* GeS2 in the amorphous state, reaction S-S + HF → S-F + H-S of one molecule with one S-S bond, for the bond with the lowest-energy transition state found: PBE0-D3(BJ) on r2SCAN+rVV10 geometries (remark: barely checked against measurements; a learned potential made the glass; probably about 0.2 eV too low, to judge by coupled cluster on molecules) E_TS − E(lowest state of the molecule beside the bond) 2.40 eV
* isolated He⁰–V⁰ atom pair, b = 0 trajectory on the lowest electronic state found, as a function of relative translational energy: scalar-relativistic LDA (remark: not checked against measurements) closest-approach distance at 1 eV 1.421 angstrom, closest-approach distance at 3 eV 1.252 angstrom, closest-approach distance at 10 eV 1.032 angstrom, closest-approach distance at 30 eV 0.796 angstrom, closest-approach distance at 100 eV 0.542 angstrom, closest-approach distance at 300 eV 0.3653 angstrom
* clean Cu(111), reaction [C4H9S]* + AlCl3 → Cl* + [C4H9S]AlCl2* at a full inhibitor layer of butanethiol (bound by BuSH → C4H9S* + ½ H2; 6.1 per nm²), less one molecule per cell,, surface cell area 1.48 nm²: r2SCAN+rVV10 (remark: not checked against measurements) ΔE_r for forming the adsorbed products from the non-interacting reactants -1.00 eV, reaction energy including product desorption, relative to the separated reactants 1.02 eV
* Al/F co-substituted rutile TiO2 (1 Ti-site Al and 1 O-site F per 8 f.u.), (101) film commensurately strained to a IrO2 substrate, minimum-energy configuration among those examined, P1, ideal rutile crystal axes, single domain, 0 K, all strains held constant: GGA-PBEsol (remark: the same calculation in r2SCAN+rVV10 missed its lab check; for one orientation of the dopants; undoped rutile TiO2 comes out much too soft) avg. static dielectric constant κ 106, static dielectric constant perpendicular to the film 126, total (electronic + ionic) dielectric constant along a 93.0, static dielectric tensor component ε_bb 76.3, static ε_r along c 149
* the gas-phase dissociative ionization e⁻ + tBuCHO → tBu + HCO⁺ + 2 e⁻, parent molecule: 2,2-dimethylpropanal: ωB97M-V//ωB97X-D3(BJ) thermochemical threshold at 0 K 11.59 eV
* wurtzite Al0.83Sc0.17N with Gd on 8.33% of the cation sites, stress-free, one quasi-random Al36Sc8Gd4N48 cell, single domain: HSE (remark: not checked against measurements) elastic constant C11 308 GPa, elastic constant C12 146 GPa, elastic constant C13 124 GPa, elastic constant C33 251 GPa, elastic constant C44 98 GPa
* amorphous oxide of In and Zn in the atomic ratio 2:1, O atom (bonded to 3 In and 1 Zn at 2.06 to 2.17 Å), pristine structure from quench run 1: HSE06 on r2SCAN geometries (remark: such values missed their lab check; a learned potential made the glass) C_Q(¹⁷O) 1.01 MHz
* lone Ru adatom on a coherently strained 2 ML Ru overlayer on Pt(111): transition-state theory on PBEsol with r2SCAN+rVV10's prefactor (remark: not checked against measurements; the added element's arrangement is assumed) rate constant k_hop(25 °C) per path, easiest direction 59 s⁻¹, rate constant k_hop(100 °C) per path, easiest direction 8500 s⁻¹, rate constant k_hop(250 °C) per path, easiest direction 2.4e+06 s⁻¹, rate constant k_hop(400 °C) per path, easiest direction 5.6e+07 s⁻¹
* low-density a-InGaZnO4 model with ρ = 5.24 g·cm⁻³, In atom (bonded to 6 O; to 5 O without the defect; 2.73 Å from the defect) at interstitial H (charge -1; as a hydroxyl; nearest metals Zn at 2.6 Å, In at 2.7 Å, In at 2.7 Å, Ga at 3.0 Å and Ga at 3.3 Å): LAK on r2SCAN geometries (remark: such values missed their lab check, which had only other elements; a learned potential made the glass; metals trap two of the electrons, and in HSE06 such forms are almost never as stable as charge +1; includes a lasting rearrangement of the glass) ¹¹⁵In C_Q 105 MHz
* CF2 adsorbed on the Mo(110)(2×1)-O surface with O in threefold hollows at 1/2 ML, molecularly adsorbed at 0.89 per nm²: r2SCAN+rVV10 E_def,surf 0.18 eV, adsorbate deformation energy 0.29 eV, interaction energy between the distorted adsorbate and distorted surface -2.83 eV, nonlocal correlation contribution to the adsorption energy (dispersion) -0.27 eV, ZPE change on adsorption 0.06 eV, top harmonic vibrational wavenumber of the adsorbate 1086 cm⁻¹
* gas-phase reaction RuOF3 → RuF3 + O: a collision-limit estimate on ωB97M-V//PBE0-D3(BJ) with Lindemann falloff (remark: not checked against measurements) log k upper limit (base 10, k in s⁻¹) at 300 °C and 100 Pa N2 -17.4
* α-cristobalite SiO2(101) with 4.9 Si-H per nm², etch step (*O)3SiH + HCl(g) → (*O)3SiCl + H2(g) (HCl replacing H), cell area 1.63 nm²: rev-vdW-DF2//r2SCAN+rVV10 (remark: r2SCAN+rVV10 missed its lab check on barriers) ΔE‡ relative to the adsorbed reactants 1.70 eV, TS energy relative to isolated reactants 1.45 eV, reverse barrier height measured from the adsorbed product state 2.42 eV, ΔE_overall (maximum of later-state minus earlier-state energy, incl. desorption) 1.70 eV